{"formula": "an extra Au atom in amorphous Si3N4", "case": "charge +1, mean over cells", "xc": "r2SCAN+rVV10 on r2SCAN geometries", "remark": "not checked against measurements; a learned potential made the glass; the guest binds to a flaw of the glass in some cells; a lower path may be missing", "barrier to migrate 10 Å from its lowest site [eV]": 3.88}
{"formula": "protonolysis reaction Ta(CH3)3Cl2(g) + CH3OH(g) → Ta(CH3O)(CH3)3Cl(g) + HCl(g)", "xc": "transition-state theory with Eckart tunneling on ωB97M-V//ωB97X-D3(BJ)", "remark": "this method missed its lab check on rates", "log10 of the reaction probability per collision (100 °C, high-pressure limit)": -7.6, "log10 of the reaction probability per collision (200 °C, high-pressure limit)": -7.0, "log10 of the reaction probability per collision (300 °C, high-pressure limit)": -6.6, "log10 of the reaction probability per collision (400 °C, high-pressure limit)": -6.2}
{"formula": "short-circuited TiN(111)/Pca2_1-ZrO2(001)/TiN(111) heterostructure with each electrode terminated by its Ti plane", "case": "8 cation planes thick, rock-salt TiN strained to fit the film, abrupt single-domain model, polarization counted from cubic fluorite, with 1/2 N added for each outermost cation at its top interface, polarized away from the top interface, at the interface that the polarization points away from", "xc": "r2SCAN+rVV10", "remark": "not checked against measurements", "areal density of contacts from the film's Zr to the electrode's Ti [per nm²]": 23.8, "shortest length of contacts from the film's Zr to the electrode's Ti [Å]": 2.94, "mean length of contacts from the film's Zr to the electrode's Ti [Å]": 3.42}
{"formula": "bare anatase TiO2(101)", "case": "C atom (bonded to 3 F and C; one of 2 alike) of intact adsorbed hexafluoroacetylacetone (enol), coverage 0.86 per nm²", "xc": "HSE06 ΔSCF on r2SCAN+rVV10 geometries", "remark": "not checked against measurements; at best metastable, as a reacted form is lower", "core-level C 1s binding-energy shift (relative to C bonded to 3 F and C in gaseous Hhfac, a mean over 2 such atoms) [eV]": -1.32}
{"formula": "Mo in place of one Al atom in the top plane of the Al-terminated NiAl(100) surface", "xc": "BEEF-vdW on rescaled rev-vdW-DF2 geometries", "remark": "the same calculation in rev-vdW-DF2 missed its lab check on pure metals", "segregation energy (from the like site 5.7 Å deep, negative if this site is favored) [eV]": -0.48}
{"formula": "amorphous Ga2O3", "case": "H atom (neighbours Ga at 1.58 Å (which has 2 O), Ga at 1.90 Å (4 O); nearest O at 2.23 and 2.49 Å) at an O vacancy with one H 2.3 Å away (charge -1; as H on metal; the missing O was bonded to 3 Ga; the metals nearest to the vacant site are Ga at 1.0 Å, Ga at 1.7 Å, Ga at 3.0 Å, Ga at 3.5 Å and Ga at 3.6 Å)", "xc": "HSE06 on r2SCAN geometries", "remark": "such values missed their lab check, which had only other elements; a learned potential made the glass; metals trap two of the electrons; includes a lasting rearrangement of the glass", "quadrupole coupling C_Q of ²H [MHz]": 0.093, "field-gradient asymmetry η": 0.13}
{"formula": "Si0.5Ge0.5(001) channel strained to Si with HfO2/SiO2 as gate dielectric", "case": "added Cl atom (bonded to 1 Si at 2.07 Å; 0.4 Å into the amorphous SiO2 from the Si0.5Ge0.5/SiO2 interface at the channel's upper face) at a Si dangling bond (backed by one Ge, one O and one Si) with added Cl (charge 0; 0.2 Å into the Si0.5Ge0.5 from the Si0.5Ge0.5/SiO2 interface at the channel's upper face) in a stack", "xc": "PBEsol ΔSCF on HSE06 geometries", "remark": "atoms' shifts narrowly missed their lab check; one small model of the interface; the alloy is an ordered stand-in", "core-level Cl 2p3/2 binding energy (from the valence band maximum of Si0.5Ge0.5, calibrated to one measured line) [eV]": 199.31}
{"formula": "N DB with three Ga back bonds near the Si3N4/GaN interfaces on the polar faces", "case": "1.0 Å from the Si3N4/N-face GaN(000-1) interface (interface 2), on the GaN side", "xc": "DFT-HSE06", "remark": "one site in one model; a metastable level; the defect moves or rebonds away from this site; a nearby site is lower; a lower state of another sort isn't counted; involves a charge at which the stack's own anions bond to each other; this method failed its lab check on Si and SiC", "transition level above valence band of GaN (+1/0) [eV]": 1.91, "transition level below conduction band of GaN (+1/0) [eV]": 1.30, "transition level above valence band of amorphous Si3N4 (+1/0) [eV]": 1.63, "transition level below conduction band of amorphous Si3N4 (+1/0) [eV]": 2.82}
{"formula": "N diffusing outward at the Mo/Si-terminated (110) surface of MoSi2 in its tetragonal form", "case": "5.6 at./nm² of adsorbed N (3 per simulation cell), weakest-bound atom migrating from the deeper (2.15–4.3 Å) to the shallower (≤ 2.15 Å) subsurface region, most stable site in each, others as surface spectators", "xc": "BEEF-vdW on rescaled rev-vdW-DF2 geometries", "remark": "not checked against measurements", "overall barrier (without zero-point energy) [eV]": 0.53}
{"formula": "beta-Si3N4", "sg": "P63/m", "case": "Si on N's site next to Si on N's site, charge -1, spin 1/2, on the N site with 3 Si at a mean 1.73 Å and the N site with 3 Si at a mean 1.73 Å, about C1 symmetry, nucleus: Si with 4 N at 1.70 to 1.77 Å, 2.99 Å from the atom with the most spin", "xc": "DD-PBE0 on HSE06 geometries", "remark": "this charge is never the stable one; the isotropic part lacks core polarization", "isotropic ²⁹Si hyperfine coupling a [MHz]": -48.1, "axial ²⁹Si hyperfine coupling b (A∥ = a + 2b) [MHz]": -2.76}
{"formula": "Os", "sg": "P63/mmc", "case": "dissolved Ir", "xc": "PBEsol on r2SCAN geometries", "remark": "the same calculation in r2SCAN missed its lab check on differences between solutes", "equilibrium activation energy of diffusion by vacancies, from its most stable site [eV]": 6.58}
{"formula": "Co at the Σ3 (111)[1-10] symmetric tilt grain boundary in fcc Ir", "case": "one solute atom per 0.77 nm²", "xc": "DFT-PBEsol", "remark": "the same calculation in r2SCAN missed its lab check", "segregation energy from a substitutional site in bulk Ir (negative if bound) (most stable site) [eV]": -0.14}
{"formula": "Cl loss from adsorbed AlCl3 to give AlCl2* and Cl* on the Al/Sc termination of Al3Sc(111) after preadsorption of 4.3 N(CH3)2/nm²", "case": "simulation cell of 1.16 nm² in the surface plane", "xc": "rev-vdW-DF2", "remark": "this method missed its lab check on clean surfaces' barriers; the saddle has no imaginary mode on a rigid slab; the surface itself rearranges; it binds differently on the clean surface", "energy of the transition state less that on the clean surface, both relative to the gas [eV]": 0.75}
{"formula": "SiMe4 adsorbed on fluorinated bixbyite In2O3(111), with 3.4 bridging F per nm²", "case": "coverage 0.56 per nm², reacted: split into SiC3H9 (on O) and CH3 (on O), 1 Si-C bond opened", "xc": "r2SCAN+rVV10", "remark": "not checked against measurements; electrons probably enter the slab's conduction band, so it's sensitive to the cell and method; other products may be lower", "reactive adsorption energy from the gas (negative if exothermic) [eV]": -0.16}
{"formula": "the gas-phase dissociative ionization e⁻ + La(NH2)(OEt)2 → La(OEt)2⁺ + NH2 + 2 e⁻", "xc": "PBE0-D3(BJ)//ωB97X-D3(BJ)", "remark": "not checked against measurements", "thermochemical threshold energy at 0 K [eV]": 8.46}
{"formula": "Rh", "sg": "Fm-3m", "case": "cleavage through a sheet of interstitial H in the (111) plane, 8.0 H per nm² or 1 per 2 primitive cells of the plane, neutral cell, cut between atomic planes 2.19 Å apart", "xc": "DFT-r2SCAN", "traction (at a rigid opening of 0.25 Å) [GPa]": 25.0, "traction (at a rigid opening of 0.45 Å) [GPa]": 29.0, "traction (at a rigid opening of 0.65 Å) [GPa]": 27.2, "traction (at a rigid opening of 0.9 Å) [GPa]": 21.9, "traction (at a rigid opening of 1.4 Å) [GPa]": 11.5, "traction (at a rigid opening of 2.2 Å) [GPa]": 3.55}
{"formula": "polar Pca2₁ phase of Hf0.25Zr0.75O2 with 3.12 cat.% Ge", "case": "at zero stress, one Zr24Hf7GeO64 SQS realization, spatially uniform switching, roles of polar and spacer layers exchanged", "xc": "HSE06 on r2SCAN+rVV10 geometries", "remark": "another path to the same state is lower", "calculated band gap (at the transition state) [eV]": 5.82}
{"formula": "the gas-phase ligand exchange Ir(acac)(cod) + AlCl3 → Ir(cod)Cl + Al(acac)Cl2", "case": "acac: acetylacetonate, cod: 1,5-cyclooctadiene", "xc": "ωB97X-D3(BJ)", "reaction entropy at 298 K and 1 bar [J/(mol K)]": 20.9, "zero-point contribution to the reaction enthalpy [kJ/mol]": 0.3}
{"formula": "As DB [one Al, one Ga, one In back-bonded] near the Al2O3/As-terminated In0.5Ga0.5As(001) interface", "case": "1.0 Å into the In0.5Ga0.5As from interface 2, the lower As-terminated (001) face of In0.5Ga0.5As against Al2O3, total charge 0, reaction: As• + H2O → As-OH + H", "xc": "r2SCAN+rVV10", "remark": "one path at one site in one model; the released atom ends up bonded, not free; an end point may not be fully relaxed; the path dips below its start; not checked against measurements", "reaction energy (final less initial state) [eV]": 0.91}
{"formula": "monoclinic ZrO2", "sg": "P21/c", "case": "Sr on Zr's site, charge -1, spin 1/2, about C1 symmetry, nucleus: Zr with 7 O at 2.03 to 2.32 Å, 3.92 Å from the atom with the most spin", "xc": "r2SCAN on HSE06 geometries", "remark": "this charge is never the stable one", "net spin on the atom (in its Voronoi cell) [electrons]": 0.006}
{"formula": "amorphous phase of CaMgSi2O6", "case": "one He atom, at rest in the deepest energy well of a single cell, centered 2.6 Å from the closest atom of the undisturbed matrix, with a closest contact of 2.65 Å between He and O", "xc": "r2SCAN+rVV10", "remark": "a learned potential made the glass", "Bader charge of He [e]": -0.02, "largest displacement of an atom of the glass [Å]": 0.05, "strain energy of the glass [eV]": 0.00}
{"formula": "HfZrO4", "sg": "Pc", "case": "Sc on Hf's site next to a vacancy of O, on the O site with 2 Hf + 1 Zr neighbours at a mean 2.11 Å, net spin 1 μB at charge -2 and 0 μB at charge -3, in a metastable form at charge -2", "xc": "DFT-HSE06", "remark": "the pair isn't bound at some charges; such barriers missed their lab check, and real ones can be far lower", "classical capture barrier from the configuration-coordinate curves (electron capture at charge -2) [eV]": 0.08, "Marcus capture barrier (electron capture at charge -2) [eV]": 0.04}
{"formula": "MoC", "sg": "P-6m2, #187", "case": "vacancy-assisted Mg migration, substituting for Mo, as a complex with a vacant Mo site", "xc": "DFT-r2SCAN", "Bader charge of Mg (at the transition state) [e]": 1.64, "magnetic moment of Mg (at the transition state) [μB]": 0, "relaxation volume (at the transition state) [Å³]": 0.1, "shortest Mg-C distance (at the transition state) [Å]": 2.14, "shortest Mg-Mo distance (at the transition state) [Å]": 2.51}
{"formula": "metathesis reaction TaBr5 + BCl3 → TaBr4Cl + BBrCl2 in the gas phase", "xc": "PBE0-D3(BJ)//ωB97X-D3(BJ)", "remark": "not checked against measurements", "reaction enthalpy at 298 K [kJ/mol]": 9.3}
{"formula": "non-crystalline In–Ga–Zn oxide with [In]:[Ga]:[Zn] = 3:1:1", "case": "In atom (bonded to 5 O; to 6 O without the defect; 2.84 Å from the defect) at an O vacancy holding one H (charge -1; as H on metal; the missing O was bonded to 2 In and 2 Zn; nearest metals Zn at 1.7 Å, Zn at 1.9 Å, In at 2.4 Å, Zn at 2.5 Å and Ga at 3.2 Å)", "xc": "HSE06 on r2SCAN geometries", "remark": "such values missed their lab check, which had only other elements; a learned potential made the glass; it may ionize in a larger cell; metals trap two of the electrons, and in HSE06 such forms are almost never as stable as charge +1; includes a lasting rearrangement of the glass", "quadrupole coupling C_Q of ¹¹⁵In [MHz]": -99}
{"formula": "amorphous InGaO_x (In/Ga = 3/1)", "case": "O atom (bonded to 2 In and 1 Ga at 1.79 to 2.13 Å), melt-quench model no. 5, without defects", "xc": "HSE06 on r2SCAN geometries", "remark": "such values missed their lab check; a learned potential made the glass", "quadrupole coupling C_Q of ¹⁷O [MHz]": 5.83}
{"formula": "amorphous GaZnO_x (Ga/Zn = 1/5)", "case": "O atom (neighbours Zn at 1.94 Å (which has 3 O), Zn at 1.96 Å (4 O), Zn at 2.01 Å (4 O), Zn at 2.03 Å (4 O); 2.75 Å from the defect) at an O vacancy holding one H (charge -1; as H on metal; the missing O was bonded to 5 Zn; nearest metals Zn at 2.0 Å, Zn at 2.0 Å, Zn at 2.2 Å, Zn at 2.4 Å and Zn at 2.5 Å)", "xc": "DFT-r2SCAN", "remark": "not checked against measurements; a learned potential made the glass; it may ionize in a larger cell; metals trap two of the electrons, and in HSE06 such forms are almost never as stable as charge +1; without the cell's charged background, about 0.2 eV higher per unit of positive charge; with the core hole its sign may differ", "initial-state O 1s binding-energy shift (relative to its element's mean in the defect-free film) [eV]": 0.15, "initial-state O 1s binding-energy shift (relative to the same atom without the defect) [eV]": 0.28}
{"formula": "InGaZnO4 (amorphous)", "case": "Zn atom (bonded to 4 O; to 5 O without the defect; 2.41 Å from the defect) at an O vacancy with one H 2.3 Å away (charge +1; as H on metal; the missing O was bonded to 1 In, 1 Ga and 2 Zn; the metals nearest to the vacant site are Ga at 2.0 Å, Zn at 2.2 Å, Zn at 2.4 Å, In at 3.0 Å and Ga at 3.1 Å)", "xc": "DFT-r2SCAN", "remark": "not checked against measurements; a learned potential made the glass; without the cell's charged background, about 0.2 eV higher per unit of positive charge; with the core hole its sign may differ", "initial-state Zn 1s binding-energy shift (relative to its element's mean in the defect-free film) [eV]": -0.14, "initial-state Zn 1s binding-energy shift (relative to the same atom without the defect) [eV]": 0.02}
{"formula": "one adsorbed aluminum atom at a step with a triangular microfacet (B type) on the (0001) surface of hafnium", "xc": "RPBE", "remark": "the same calculation in r2SCAN+rVV10 missed its lab check on barriers", "hopping barrier on the upper terrace [eV]": 0.288, "hopping barrier along the step's foot [eV]": 0.418, "Ehrlich-Schwoebel barrier by a hop (descent saddle less terrace saddle) [eV]": 0.695, "Ehrlich-Schwoebel barrier by exchange (descent saddle less terrace saddle) [eV]": -0.015}
{"formula": "reaction NiCp2* → Ni(Cp)* + (Cp)* on Ni/Si-terminated NiSi(111) precovered with 7.8 Ni per nm²", "case": "simulation cell of 1.54 nm² in the surface plane", "xc": "harmonic transition-state theory on RPBE//rev-vdW-DF2", "remark": "may be too fast, as any rise to the separated fragments isn't counted", "log10 of the reaction probability per collision from the gas (300 °C)": 0.0}
{"formula": "Al2SbAs", "sg": "P-4m2", "case": "Be on Al's site, an ordered alloy", "xc": "r2SCAN+rVV10", "distance from the Be atom to its nearest neighbour, As (charge 0) [Å]": 2.30, "displacement of the Be atom from the lattice site (charge 0) [Å]": 0.09}
{"formula": "Si(100)-(2×1), with one Cl on each dimer atom", "case": "etch step Cl2(g) → Cl (held as an anion, near the surface but with no covalent bond to it) + Cl (on the site's neighbour Si and the site's own Si), with the surface's Si-Si (the named bond) parted (the first reaction of Cl2 near the Si-Si back bond of (*Ge)(*Si)SiCl2; once the site has reacted with 1 Cl2; Ge in place of one of the site's Si neighbours), 1.18 nm² cell", "xc": "r2SCAN+rVV10", "remark": "includes the strain of a crowded layer", "zero-point correction to the activation barrier (from the adsorbed state) [eV]": -0.01, "zero-point correction to the transition-state energy (relative to the separated reactants) [eV]": 0.00, "zero-point correction to the adsorption energy before reaction [eV]": 0.01, "zero-point correction to the reaction energy (from the separated reactants to the product) [eV]": 0.03}